compound, case, functional, remark, number of contacts per unit area between film Zr and electrode Pt atoms [per nm²], shortest distance from a film zirconium atom to an electrode platinum atom [Å], ⟨d⟩ of Zr(film)–Pt(electrode) contacts [Å]
short-circuited Pt(111)/Hf0.5Zr0.5O2(111)/Pt(111) capacitor with the film in the ferroelectric Pca2_1 phase, "6 cation planes thick, ordered alloy, fcc Pt strained to fit the film, abrupt single-domain model, polarization counted from cubic fluorite, with La in place of all the outermost cations and 1/2 O removed for each outermost cation at its top interface, polarized toward the top interface, at the interface that the polarization points away from", r2SCAN+rVV10, not checked against measurements; an electrode reconstructed, 11.0, 3.14, 3.42
polar Pca2_1 Hf0.5Zr0.5O2(001) slab between the (110) faces of two molybdenum electrodes shorted together, "8 cation planes thick, ordered alloy, bcc Mo strained to fit the film, abrupt single-domain model, polarization counted from cubic fluorite, with Pt in place of the metal of the electrode's first plane at its top interface, polarized toward the top interface, at the interface that the polarization points toward", r2SCAN+rVV10, not checked against measurements; an electrode reconstructed; the film reconstructed here, 11.4, 2.78, 3.09